First-principles data

| crystal | symmetry | case | method | remark | isotropic hyperfine parameter a for ²⁷Al [MHz] | ²⁷Al anisotropic hyperfine constant b (A∥ = a + 2b) [MHz] |
|---|---|---|---|---|---|---|
| wurtzite aluminum nitride | #186 | B at the Al position neighboring Ca at the Al position (B$_{\mathrm{Al}}$–Ca$_{\mathrm{Al}}$), charge 0, spin 1/2, about Cs symmetry, nucleus: Al with 4 N at 1.87 to 1.92 Å, 1.92 Å from the atom with the most spin | PBEsol on HSE06 geometries | the isotropic part lacks core polarization | -20.4 | 0.92 |